crystal; case; method; remark; Ru 3d5/2 BE (vs. E_F, one-point calibration to experiment) [eV]; XPS chemical shift of Ru 3d5/2 from the substrate component [eV]
Ru(0001), with a quarter layer of O in hcp hollows (2×2); "surface Ru atom (bonded to 9 Ru, and to N of the adsorbate; 1.1 Å below the adsorbate-free surface's top heavy atom) beside intact adsorbed HNMe2, coverage 0.99 per nm²"; RPBE ΔSCF on r²SCAN+rVV10 geometries; its lab check passed, but had no case like this; 279.69; -0.31